| Crystal | Space group | Theory | Frequency of the most intense Raman mode [cm^-1] | Percent of the area under the Raman spectrum due to the strongest band | Raman scattering efficiency S of the strongest mode [×10⁻⁹ per cm per sr] | Spectrally integrated Raman efficiency (all bands) [×10⁻⁹ per cm per sr] | Average electronic contribution to the dielectric constant |
|---|---|---|---|---|---|---|---|
| VMg2N3 | Cmc21 | r2SCAN | 871 | 43 | 630 | 1400 | 5.69 |